DFT results

## melilite-type Ba2MgGe2O7, S substituting for O (S_O) (next to 1 Ge), sublattice concentration 1/14
HSE06 results
cell length a: 8.449 Å
c-axis lattice parameter: 5.720 Å
mean dopant–nearest-neighbour distance: 2.124 Å
volume change per atom: 4.135 %

## PtZn3 (I4/mmm), (100) surface, 3.8 Å film
r2SCAN results
surface energy σ: 1.15 J m-2

## Ba2WO5 (Pnma), Ru substituting for W (Ru_W), sublattice concentration 1/4
PBEsol+DMFT results
maximum long-time d-shell magnetic moment in the paramagnetic phase: 1.444 Bohr magnetons
largest unscreened (instantaneous) d-shell local moment: 2.058 Bohr magnetons

## (1 0 0)-oriented CaTi2Ir2 surface (I4/mmm), 6.3 Å thick
BLYP results
work function Φ: 2.72 eV